Relaxed structures from a DFT study of these cases:
- a Ga vacancy with added H near the interface of amorphous HfO2 on amorphous InGaZnO4
- a Ga vacancy near the interface of amorphous HfO2 on amorphous InGaZnO4

They can include metastable forms and reference structures, such as a clean host or a free molecule. Learned potentials proposed many of the starting structures, and made any amorphous part.

A periodic cell (Ga19HHf40In20O160Zn20, charge +2, net moment 2 μB), relaxed in r2SCAN:
260
Lattice="11 0 0 0 11 0 0 0 26.3517" pbc="T T T"
O 7.934 1.068 0.097
O 6.035 8.45 0.136
In 1.659 9.387 0.288
O 4.339 5.762 0.377
O 5.167 0.193 0.466
Ga 0.793 4.359 0.735
O 3.386 8.342 0.65
O 10.269 5.586 0.796
Zn 5.096 2.123 1.048
In 9.623 2.108 1
O 0.117 7.966 1.224
O 7.603 9.883 1.539
Zn 6.805 7.412 1.613
O 7.105 5.408 1.702
In 4.817 9.655 1.784
Zn 7.214 0.705 1.95
In 9.656 9.526 1.935
In 1.877 1.105 1.986
O 0.626 2.817 1.971
O 1.725 5.423 1.998
O 0.745 10.31 1.957
In 3.554 6.636 2.086
O 6.654 2.516 2.206
Ga 8.947 5.54 2.151
O 3.619 2.256 2.342
O 8.586 7.462 2.365
O 9.157 3.708 2.622
Ga 0.609 6.84 2.628
O 9.152 0.895 2.762
O 5.199 7.837 2.776
O 3.257 10.581 2.856
Zn 2.977 3.934 2.989
Zn 6.156 4.213 3.023
O 5.904 0.062 3.228
O 2.009 7.848 3.224
O 4.506 5.09 3.372
O 10.303 5.973 3.632
Ga 1.774 9.681 3.625
In 10.95 3.864 3.793
Zn 4.225 1.042 3.892
Zn 8.191 2.433 3.897
O 10.066 9.268 3.992
O 1.189 0.587 4.181
O 1.815 4.03 4.512
In 8.806 7.616 4.574
In 10.139 0.262 4.723
In 5.43 7.151 4.724
Ga 6.666 10.411 4.778
O 6.676 3.219 4.889
O 7.202 6.012 4.854
O 6.972 8.659 4.936
O 10.027 2.513 5.111
O 3.503 6.489 5.314
O 8.058 0.493 5.41
O 2.383 9.514 5.38
O 3.625 2.203 5.536
O 5.203 0.065 5.727
In 3.261 4.46 5.886
Ga 6.958 4.623 6.05
Zn 5.443 2.078 6.121
In 2.021 0.581 6.152
Ga 2.784 7.921 6.191
O 9.616 7.541 6.494
O 0.029 10.668 6.642
O 4.635 8.291 6.715
Ga 10.578 3.068 6.808
O 10.991 4.819 6.921
O 5.312 4.896 6.94
Ga 7.957 0.877 7.243
Zn 10.995 8.774 7.172
Ga 4.719 10.065 7.202
O 8.224 4.712 7.354
Ga 9.572 5.975 7.421
O 1.006 2.007 7.48
O 1.561 7.622 7.48
O 6.635 2.111 7.607
Zn 5.568 6.909 7.68
O 9.303 2.164 7.826
O 3.071 10.646 7.791
O 2.774 4.589 7.921
O 8.734 10.563 8.232
Zn 1.257 5.875 8.331
O 6.037 10.458 8.36
In 10.621 0.584 8.628
O 7.188 7.23 8.648
Zn 2.194 2.85 8.731
Ga 4.64 4.393 8.757
O 4.155 2.6 9.072
In 7.937 3.397 9.055
O 10.312 6.318 9.055
Zn 5.611 1.215 9.232
O 4.512 6.298 9.204
In 7.481 9.191 9.173
O 0.428 9.61 9.253
Ga 2.268 10.072 9.363
O 6.235 4.458 9.838
O 1.923 0.635 10.21
O 3.36 8.855 10.209
O 7.12 1.896 10.33
O 1.838 6.138 10.372
Ga 3.391 7.042 10.448
O 10.091 1.338 10.503
In 6.376 6.461 10.522
O 1.709 3.147 10.593
O 9.002 4.215 10.641
Ga 9.645 5.984 10.716
O 8.804 9.582 10.834
O 4.861 0.377 10.864
Ga 10.655 9.368 10.95
H 0.656 7.204 10.98
O 6.216 8.681 10.957
In 3.413 1.808 11.163
In 8.374 0.671 11.411
O 10.835 7.584 11.383
Ga 4.691 9.677 11.371
Ga 1.514 4.679 11.484
O 8.161 6.697 11.614
Zn 0.645 1.188 11.691
Zn 6.461 3.12 11.802
O 4.511 6.511 11.876
O 4.545 3.286 11.978
O 10.876 5.247 12.112
O 0.158 10.403 12.334
In 9.612 3.521 12.551
In 7.855 8.693 12.592
Ga 4.293 4.912 12.816
O 8.042 2.234 12.921
O 3.98 9.347 12.99
O 0.34 2.54 13.14
O 2.437 4.473 13.081
O 7.651 10.703 13.132
O 2.774 1.165 13.21
O 1.721 7.124 13.221
O 6.22 4.559 13.279
Zn 7.438 6.012 13.709
Zn 4.782 7.749 13.668
Hf 10.68 6.63 13.765
O 9.68 8.276 13.775
O 9.143 5.105 13.939
O 6.674 7.702 13.899
Hf 2.111 2.721 14.135
Zn 10.646 9.993 14.127
Zn 3.043 10.428 14.265
O 1.594 7.307 14.531
O 4.326 5.645 14.622
Hf 7.813 0.983 14.692
O 6.259 2.295 15.214
O 1.297 10.059 15.192
O 9.602 0.218 15.256
Hf 5.618 4.189 15.268
O 3.747 2.911 15.537
O 9.048 2.644 15.577
O 4.426 8.084 15.565
O 10.487 6.067 15.733
O 7.184 5.343 15.849
O 1.174 2.251 15.88
O 6.607 10.852 15.906
O 4.029 10.699 15.981
Hf 9.109 4.572 16.053
O 2.062 5.181 16.218
Hf 4.927 1.341 16.478
Hf 3.706 6.43 16.462
Hf 10.432 1.498 16.625
Hf 5.651 9.226 16.669
O 7.278 8.032 17.048
Hf 1.109 9.484 17.033
O 5.01 4.788 17.168
O 10.862 4.098 17.338
O 2.216 7.679 17.267
O 10.61 8.096 17.295
Hf 2.082 3.405 17.382
Hf 0.622 6.24 17.406
O 10.644 10.745 17.72
O 8.365 4.713 17.925
Hf 6.771 6.108 18.016
O 4.833 7.354 17.964
O 6.049 1.609 18.105
O 3.613 2.269 18.124
Hf 8.87 8.694 18.215
O 9.359 1.962 18.254
O 2.389 10.303 18.296
O 1.107 2.127 18.646
O 5.182 9.932 18.559
O 7.992 10.443 18.606
O 2.134 5.121 18.686
Hf 5.261 3.268 19.227
Hf 9.947 3.741 19.222
O 10.611 5.99 19.231
Hf 3.533 8.592 19.151
O 8.102 7.145 19.251
Hf 9.684 0.402 19.603
Hf 2.583 0.9 19.65
O 5.879 5.241 19.596
Hf 6.365 0.289 19.79
O 1.653 7.863 19.799
O 9.978 9.093 19.926
O 4.568 1.347 20.341
O 6.83 2.545 20.281
Hf 1.367 5.794 20.422
O 8.676 4.688 20.45
O 0.569 0.195 20.564
O 9.765 2.186 20.687
O 4.291 7.652 20.731
O 3.057 10.021 20.654
O 4.145 3.873 20.791
O 0.421 4.062 20.783
Hf 9.236 6.564 20.92
O 8.145 0.204 20.958
Hf 0.731 9.191 21.108
O 2.285 2.014 21.392
O 6.016 9.949 21.473
Hf 4.649 5.754 21.606
O 0.095 7.018 21.742
Hf 7.6 3.611 21.792
Hf 0.388 2.253 21.884
O 7.996 7.809 21.885
O 2.542 5.981 22.014
O 6.493 5.264 22.232
Hf 4.126 2.375 22.335
Hf 4.193 9.292 22.306
Hf 7.93 9.772 22.386
O 2.067 8.734 22.629
O 10.111 9.567 22.584
O 8.886 5.494 22.805
O 4.078 0.301 22.86
O 6.181 2.505 22.939
O 5.076 7.419 23.128
O 8.803 2.812 23.234
O 4.138 4.332 23.206
O 0.603 0.818 23.477
O 0.432 3.407 23.546
Hf 1.507 7.003 23.462
Hf 7.229 6.732 23.569
O 8.518 0.102 24.038
O 7.226 8.782 24.101
O 3.233 2.174 24.307
Hf 9.691 4.409 24.356
Hf 10.406 10.427 24.409
Hf 7.355 1.992 24.54
O 3.984 9.337 24.515
O 6.134 0.337 24.586
O 0.071 6.037 24.575
O 2.924 6.391 24.698
Hf 4.128 0.309 24.902
O 5.894 5.875 24.897
O 0.602 8.646 24.935
Hf 1.187 2.075 25.025
Hf 3.924 4.376 25.17
O 8.499 6.432 25.182
Hf 4.569 7.453 25.288
O 8.13 3.677 25.489
O 5.459 3.12 25.778
Hf 7.274 10.027 25.757
O 10.675 3.309 25.93
Hf 10.145 7.282 25.872
O 9.278 9.258 25.942
O 10.815 0.763 25.965
O 2.195 3.725 26.042
O 2.388 0.439 26.168
Zn 6.711 4.744 26.28

A periodic cell (Ga19HHf40In20O160Zn20), relaxed in r2SCAN:
260
Lattice="11 0 0 0 11 0 0 0 26.3517" pbc="T T T"
O 7.968 1.1 0.016
O 6.026 8.466 0.093
In 1.654 9.405 0.279
O 4.327 5.782 0.352
O 5.155 0.209 0.462
O 3.385 8.363 0.634
Ga 0.789 4.348 0.71
O 10.289 5.593 0.789
In 9.636 2.065 0.972
Zn 5.135 2.12 1.06
O 0.106 7.972 1.214
O 7.657 9.83 1.474
O 7.129 5.455 1.629
Zn 6.851 7.478 1.581
In 4.832 9.673 1.786
O 0.628 2.808 1.945
O 0.731 10.319 1.95
Zn 7.248 0.679 1.973
In 1.894 1.107 1.976
O 1.739 5.412 1.975
In 9.649 9.504 1.958
Ga 8.951 5.545 2.139
In 3.553 6.665 2.051
O 3.619 2.278 2.347
O 6.627 2.532 2.265
O 8.606 7.443 2.421
O 9.161 3.711 2.59
Ga 0.61 6.823 2.605
O 9.179 0.91 2.764
O 5.213 7.842 2.754
O 3.236 10.584 2.841
Zn 6.134 4.258 2.914
Zn 2.992 3.962 3
O 2.004 7.845 3.202
O 5.87 10.997 3.257
O 4.519 5.143 3.357
O 10.335 5.948 3.634
Ga 1.757 9.681 3.614
Zn 8.106 2.466 3.805
In 10.953 3.842 3.764
Zn 4.257 1.051 3.862
O 10.083 9.272 4.018
O 1.186 0.596 4.178
O 1.815 4.043 4.518
In 8.809 7.607 4.593
In 10.128 0.293 4.701
In 5.431 7.099 4.684
Ga 6.642 10.38 4.797
O 7.215 5.987 4.862
O 6.681 3.191 4.954
O 6.959 8.625 4.968
O 10.044 2.536 5.121
O 3.506 6.476 5.333
O 8.055 0.472 5.396
O 2.359 9.503 5.373
O 3.626 2.193 5.535
O 5.23 0.058 5.803
In 3.248 4.447 5.917
In 2.026 0.59 6.139
Zn 5.449 2.064 6.129
Ga 6.966 4.61 6.071
Ga 2.791 7.921 6.194
O 9.621 7.54 6.513
O 0.023 10.679 6.635
O 4.617 8.291 6.74
Ga 10.601 3.094 6.805
O 10.993 4.842 7.011
O 5.312 4.904 6.961
Zn 0.012 8.782 7.14
Ga 7.972 0.927 7.203
Ga 4.706 10.056 7.25
O 8.224 4.732 7.388
O 1.018 2.019 7.479
Ga 9.561 6.001 7.487
O 1.562 7.628 7.486
O 6.629 2.101 7.639
Zn 5.56 6.905 7.68
O 9.31 2.189 7.808
O 3.04 10.642 7.789
O 2.775 4.607 7.951
O 8.69 10.593 8.215
Zn 1.251 5.898 8.371
O 5.945 10.416 8.491
In 10.603 0.578 8.594
O 7.182 7.244 8.645
Zn 2.178 2.87 8.758
Ga 4.657 4.395 8.78
O 4.15 2.607 9.068
In 7.987 3.411 9.092
O 10.301 6.382 9.114
O 4.521 6.305 9.239
In 7.474 9.202 9.175
Zn 5.622 1.228 9.257
O 0.423 9.631 9.262
Ga 2.257 10.096 9.375
O 6.275 4.481 9.824
O 1.94 0.667 10.218
O 3.353 8.88 10.225
O 7.137 1.922 10.34
O 1.84 6.156 10.409
O 10.08 1.351 10.452
In 6.384 6.474 10.527
Ga 3.394 7.063 10.47
O 1.675 3.183 10.619
O 9.073 4.244 10.672
Ga 9.683 6.033 10.802
O 8.793 9.579 10.828
O 4.879 0.428 10.924
O 6.193 8.679 10.973
Ga 10.645 9.385 10.957
H 0.702 7.247 11.061
In 3.418 1.855 11.17
In 8.389 0.674 11.403
Ga 4.69 9.715 11.381
Ga 1.49 4.71 11.539
O 10.881 7.631 11.456
O 8.148 6.71 11.635
Zn 0.625 1.254 11.651
Zn 6.469 3.123 11.822
O 4.561 3.39 11.855
O 4.481 6.546 11.925
O 10.895 5.32 12.238
O 0.1 10.477 12.316
In 9.594 3.57 12.616
In 7.794 8.691 12.601
Ga 4.306 4.928 12.841
O 8.046 2.225 12.91
O 3.951 9.404 12.996
O 0.324 2.556 13.144
O 2.461 4.475 13.098
O 7.543 10.712 13.072
O 2.791 1.243 13.189
O 6.208 4.536 13.325
Zn 4.682 7.775 13.684
Zn 7.399 6.024 13.809
O 9.575 8.323 13.766
O 1.604 7.327 13.937
O 6.594 7.702 13.917
O 9.075 5.071 14.004
Hf 10.641 6.716 13.951
Zn 10.662 9.948 14.099
Hf 2.084 2.756 14.155
Zn 2.987 10.512 14.229
Hf 7.763 0.944 14.658
O 4.33 5.605 14.673
O 9.474 0.062 15.234
O 6.233 2.252 15.207
O 0.957 7.731 15.22
O 1.196 10.498 15.222
Hf 5.583 4.136 15.306
O 9.076 2.536 15.519
O 3.739 2.875 15.524
O 4.368 8.043 15.589
O 1.136 2.307 15.894
O 7.142 5.297 15.918
O 10.23 6.057 15.867
O 6.547 10.812 15.87
O 3.965 10.653 15.962
Hf 9.054 4.452 16.103
O 2.039 5.185 16.186
Hf 4.893 1.277 16.469
Hf 10.464 1.304 16.484
Hf 3.713 6.378 16.513
Hf 5.67 9.156 16.643
Hf 1.199 9.427 16.882
O 7.32 8.012 17.012
O 4.974 4.679 17.227
Hf 0.618 6.247 17.325
O 10.677 8.113 17.327
Hf 2.062 3.398 17.413
O 10.892 4.135 17.354
O 2.341 7.667 17.415
O 10.699 10.651 17.689
O 8.326 4.575 17.968
Hf 6.787 6.08 18.035
O 4.929 7.296 17.955
O 6.057 1.579 18.07
O 9.475 1.896 18.145
O 3.607 2.199 18.086
Hf 8.913 8.671 18.177
O 2.373 10.265 18.264
O 5.195 9.903 18.506
O 8.023 10.421 18.55
O 1.151 2.164 18.727
O 2.191 5.113 18.668
Hf 3.529 8.565 19.12
Hf 5.264 3.243 19.188
Hf 9.983 3.696 19.189
O 10.64 5.991 19.207
O 8.135 7.106 19.209
Hf 9.728 0.367 19.534
Hf 2.604 0.867 19.622
O 5.905 5.213 19.616
Hf 6.391 0.27 19.749
O 1.675 7.844 19.845
O 9.967 9.052 19.926
O 6.855 2.533 20.232
O 4.594 1.329 20.308
Hf 1.384 5.784 20.384
O 0.591 0.158 20.53
O 8.739 4.661 20.459
O 9.807 2.138 20.61
O 3.095 10 20.619
O 4.309 7.617 20.698
O 4.16 3.846 20.767
O 0.441 4.048 20.772
O 8.171 0.181 20.899
Hf 9.265 6.552 20.896
Hf 0.734 9.166 21.09
O 2.309 1.971 21.383
O 6.036 9.935 21.427
Hf 4.659 5.735 21.585
O 0.106 6.994 21.738
Hf 0.408 2.232 21.84
Hf 7.588 3.611 21.751
O 7.996 7.791 21.841
O 2.554 5.96 21.99
O 6.503 5.261 22.226
Hf 4.147 2.356 22.318
Hf 4.212 9.283 22.279
Hf 7.953 9.753 22.335
O 2.087 8.728 22.605
O 10.132 9.528 22.561
O 4.116 0.288 22.839
O 8.899 5.518 22.796
O 6.203 2.48 22.903
O 8.854 2.798 23.135
O 5.083 7.424 23.102
O 4.154 4.312 23.19
O 0.623 0.805 23.443
Hf 1.525 6.993 23.432
O 0.461 3.388 23.513
Hf 7.243 6.742 23.555
O 8.552 0.104 23.962
O 7.244 8.793 24.058
O 3.247 2.152 24.288
Hf 9.724 4.389 24.286
Hf 10.427 10.405 24.372
Hf 7.432 1.947 24.479
O 3.987 9.339 24.49
O 6.159 0.334 24.582
O 0.088 6.02 24.55
O 2.935 6.386 24.669
Hf 4.155 0.303 24.894
O 5.9 5.892 24.875
O 0.64 8.632 24.913
Hf 1.202 2.059 24.997
Hf 3.927 4.383 25.159
O 8.506 6.473 25.173
Hf 4.576 7.463 25.268
O 8.117 3.701 25.354
O 5.437 3.159 25.807
Hf 10.168 7.279 25.839
Hf 7.318 10.023 25.754
O 10.842 0.74 25.929
O 10.666 3.295 25.902
O 9.311 9.247 25.854
O 2.189 3.721 26.01
O 2.401 0.441 26.157
Zn 6.734 4.739 26.233

A periodic cell (Ga19HHf40In20O160Zn20, charge +4), relaxed in r2SCAN:
260
Lattice="11 0 0 0 11 0 0 0 26.3517" pbc="T T T"
O 8.005 1.185 0.048
O 6.121 8.506 0.147
In 1.755 9.403 0.3
O 4.43 5.835 0.404
O 5.276 0.215 0.484
Ga 0.806 4.428 0.687
O 10.28 5.627 0.734
O 3.481 8.361 0.691
In 9.68 2.137 0.984
Zn 5.25 2.167 1.043
O 0.188 7.979 1.191
O 7.68 9.909 1.525
Zn 6.924 7.5 1.62
O 7.151 5.459 1.662
In 4.917 9.681 1.832
In 1.899 1.115 1.913
O 0.701 2.886 1.936
In 9.703 9.542 1.947
O 0.782 10.318 1.926
O 1.783 5.461 1.96
Zn 7.314 0.716 2.063
Ga 8.994 5.554 2.124
O 3.64 2.275 2.211
In 3.646 6.642 2.171
O 6.625 2.486 2.425
O 8.683 7.46 2.399
O 9.199 3.726 2.612
Ga 0.679 6.876 2.605
O 9.288 0.891 2.715
O 5.306 7.829 2.811
O 3.271 10.594 2.778
Zn 2.912 3.903 2.863
Zn 6.186 4.272 2.957
O 2.08 7.857 3.241
O 5.862 10.98 3.388
O 4.485 4.953 3.466
O 10.408 5.98 3.628
Ga 1.798 9.708 3.587
Zn 4.278 1.118 3.726
In 0.032 3.882 3.764
Zn 8.192 2.517 3.947
O 10.235 9.246 3.994
O 1.233 0.639 4.128
O 1.905 4.06 4.527
In 10.198 0.321 4.63
In 9.004 7.571 4.603
In 5.686 7.302 4.785
Ga 6.8 10.436 4.843
O 7.36 6.037 4.935
O 7.221 8.709 4.962
O 6.765 3.261 5.103
O 10.102 2.683 5.159
O 8.162 0.665 5.264
O 3.773 6.613 5.281
O 2.442 9.563 5.347
O 3.739 1.978 5.431
In 3.554 4.538 5.643
In 2.063 0.616 6.095
Zn 5.48 2.125 6.149
Ga 2.949 7.998 6.13
Ga 7.091 4.703 6.183
O 5.852 0.075 6.322
O 0.038 10.597 6.491
O 9.745 7.455 6.577
O 4.732 8.418 6.782
Ga 10.591 3.113 6.898
Zn 0.197 8.694 6.942
O 5.414 4.946 7.019
Ga 7.742 0.928 7.1
O 0.978 1.944 7.439
O 1.71 7.487 7.351
Ga 4.764 10.126 7.475
O 8.26 4.797 7.602
O 10.945 4.798 7.575
O 9.205 2.12 7.691
O 2.959 4.375 7.689
Zn 5.432 6.894 7.732
O 6.51 2.155 7.807
Ga 9.576 6.092 7.758
O 3.029 10.67 7.798
O 8.419 10.499 8.021
Zn 1.602 5.724 8.198
In 10.396 0.36 8.334
Zn 2.185 2.803 8.667
O 7.067 7.235 8.689
Ga 4.653 4.327 8.783
O 0.39 9.433 8.959
In 8.003 3.249 9.095
O 5.593 10.303 9.088
In 7.391 9.183 9.239
O 4.449 6.187 9.299
Ga 2.193 9.922 9.307
O 4.082 2.624 9.362
Zn 5.583 1.279 9.503
O 9.898 6.799 9.524
O 6.243 4.354 10.001
O 3.375 8.713 10.086
O 9.994 1.091 10.166
O 1.863 5.759 10.2
Ga 10.496 8.464 10.275
O 7.236 1.784 10.407
O 1.382 2.879 10.439
O 2.027 0.253 10.494
In 6.249 6.438 10.526
Ga 3.209 6.919 10.531
O 8.906 9.317 10.773
O 8.986 3.958 10.877
Ga 9.413 5.723 10.975
O 6.169 8.582 11.069
Ga 4.697 9.792 11.105
O 4.872 0.623 11.275
Zn 0.529 1.171 11.276
In 3.231 1.871 11.326
In 8.556 0.539 11.508
Ga 1.397 4.413 11.499
Zn 6.72 3.202 11.707
O 0.682 8.2 11.655
O 7.931 6.5 11.82
H 1.081 9.036 11.932
O 4.377 6.484 12.023
O 3.16 3.894 12.13
O 10.912 5.657 12.052
In 7.715 8.568 12.602
O 3.95 9.376 12.751
O 10.412 0.787 12.888
In 9.583 3.219 12.89
O 0.621 3.334 12.943
O 7.37 10.581 12.925
O 7.855 2.122 13.002
Ga 4.296 4.905 13.057
O 2.436 1.1 13.153
O 6.064 4.241 13.258
Zn 4.65 7.811 13.493
O 9.553 8.343 13.63
Hf 10.582 6.663 13.803
O 9.065 5.023 13.915
Zn 7.252 5.836 13.865
Zn 10.152 10.19 14.019
Zn 3.157 10.504 13.968
O 6.567 7.651 14.147
O 1.638 5.785 14.227
Hf 1.133 1.952 14.355
Hf 7.096 0.846 14.528
O 1.03 9.275 14.535
O 1.099 7.92 14.652
O 4.379 5.07 14.886
O 5.286 1.783 15.207
O 10.271 2.708 15.203
O 8.672 10.906 15.339
O 4.229 7.71 15.357
Hf 5.823 3.692 15.532
O 1.885 5.736 15.534
O 5.955 10.397 15.497
O 0.401 0.415 15.554
O 7.761 2.564 15.737
O 2.242 2.812 15.68
O 10.301 6.115 15.741
O 2.993 10.716 15.846
Hf 9.24 4.335 15.947
O 7.211 5.192 15.93
Hf 5.944 8.495 16.153
Hf 9.671 1.176 16.468
Hf 3.816 6.144 16.567
Hf 4.655 0.446 16.793
Hf 1.238 9.879 16.754
O 7.738 8.024 16.891
O 4.654 4.047 17.163
O 10.823 8.331 17.155
O 0.253 4.21 17.267
Hf 0.628 6.457 17.264
O 2.414 7.78 17.257
Hf 2.185 3.345 17.536
O 5.382 6.934 17.516
O 4.923 9.595 17.739
O 8.856 4.777 17.826
O 10.508 10.725 17.757
Hf 7.289 6.064 17.976
O 6.017 1.296 18.101
O 3.57 1.87 18.122
O 2.402 5.367 18.11
O 9.468 2.095 18.232
Hf 9.103 8.91 18.162
O 2.308 10.362 18.339
O 8.084 10.591 18.65
O 1.188 2.231 18.862
Hf 3.463 8.589 18.933
Hf 5.35 3.112 19.082
Hf 10.322 3.822 19.132
O 6.336 4.848 19.125
O 10.899 6.124 19.145
O 8.38 7.256 19.207
Hf 9.889 0.55 19.646
Hf 2.694 0.879 19.756
O 1.611 8.103 19.751
Hf 6.65 0.465 19.946
O 3.841 6.859 20.032
O 10.016 9.214 19.987
O 7.032 2.483 20.2
Hf 1.745 6.092 20.263
O 4.722 1.373 20.405
O 8.952 4.731 20.357
O 3.521 9.943 20.485
O 0.749 0.21 20.596
O 0.809 4.255 20.633
O 10.01 2.341 20.67
O 4.341 3.915 20.669
Hf 9.444 6.61 20.869
O 8.403 0.318 21.058
Hf 0.693 9.247 21.17
O 6.201 10.012 21.427
O 2.458 2.057 21.45
Hf 7.767 3.702 21.67
Hf 4.605 5.75 21.675
O 0.27 7.091 21.685
O 8.168 7.851 21.847
Hf 0.595 2.529 21.87
O 6.575 5.332 22.032
O 2.546 5.968 22.094
Hf 4.3 2.44 22.32
Hf 4.328 9.461 22.335
Hf 8.084 9.793 22.397
O 2.236 8.829 22.543
O 8.957 5.538 22.717
O 5.121 7.529 22.731
O 10.221 9.559 22.659
O 4.204 0.383 22.886
O 6.342 2.583 22.854
O 8.947 2.916 23.158
O 4.222 4.361 23.186
Hf 7.3 6.789 23.439
O 0.647 0.969 23.451
O 0.576 3.588 23.544
Hf 1.602 7.109 23.461
O 8.623 0.157 24.025
O 7.237 8.844 24.052
O 3.345 2.241 24.331
Hf 9.751 4.521 24.33
Hf 10.515 10.534 24.44
Hf 7.524 2.047 24.468
O 0.148 6.149 24.54
O 4.116 9.399 24.525
O 6.225 0.455 24.59
O 3.034 6.488 24.678
O 5.905 6.03 24.782
O 0.711 8.739 24.926
Hf 4.228 0.395 24.954
Hf 1.274 2.155 25.001
O 8.572 6.499 25.068
Hf 3.964 4.458 25.178
O 8.142 3.799 25.374
Hf 4.637 7.553 25.373
O 5.486 3.267 25.833
Hf 10.196 7.369 25.829
Hf 7.348 10.123 25.775
O 10.704 3.35 25.882
O 9.35 9.325 25.898
O 10.94 0.831 25.984
O 2.233 3.83 26.012
O 2.47 0.463 26.145
Zn 6.749 4.874 26.2
